{"formula": "Lu3SeSF5", "sg": "#160", "xc": "G0W0 from r²SCAN, before the exciton", "calculated fundamental gap from G0W0 without electron–hole interaction [eV]": 4.32}
{"formula": "CsRbS", "sg": "#129", "xc": "G0W0 from r²SCAN, before the exciton", "calculated fundamental gap from G0W0 without electron–hole interaction [eV]": 3.89}
{"formula": "SiHS", "sg": "#43", "xc": "G0W0 from r²SCAN, before the exciton", "calculated fundamental gap from G0W0 without electron–hole interaction [eV]": 5.25}
{"formula": "Lu2InN3", "sg": "#164", "xc": "G0W0 from r²SCAN, before the exciton", "calculated fundamental gap from G0W0 without electron–hole interaction [eV]": 2.19}
{"formula": "cubic perovskite CsCaF3", "xc": "G0W0 from r²SCAN, before the exciton", "calculated fundamental gap from G0W0 without electron–hole interaction [eV]": 11.40}
{"formula": "K2NaAlP2", "sg": "Ibam", "xc": "G0W0 from r²SCAN, before the exciton", "calculated fundamental gap from G0W0 without electron–hole interaction [eV]": 2.77}
{"formula": "Cs2(N3)Br", "sg": "P4/mmm", "xc": "G0W0 from r²SCAN, before the exciton", "calculated fundamental gap from G0W0 without electron–hole interaction [eV]": 6.80}
{"formula": "KHSO5·H2O", "sg": "#15", "xc": "G0W0 from r²SCAN, before the exciton", "calculated fundamental gap from G0W0 without electron–hole interaction [eV]": 9.54}
{"formula": "CaTi2N2Cl4", "sg": "#12", "xc": "G0W0 from r²SCAN, before the exciton", "calculated fundamental gap from G0W0 without electron–hole interaction [eV]": 3.68}
{"formula": "TiP2S6", "sg": "#43", "xc": "G0W0 from r²SCAN, before the exciton", "calculated fundamental gap from G0W0 without electron–hole interaction [eV]": 2.62}
{"formula": "Ba(N3)Cl", "sg": "#11", "xc": "G0W0 from r²SCAN, before the exciton", "calculated fundamental gap from G0W0 without electron–hole interaction [eV]": 7.02}
{"formula": "RbLiS", "sg": "#129", "xc": "G0W0 from r²SCAN, before the exciton", "calculated fundamental gap from G0W0 without electron–hole interaction [eV]": 4.80}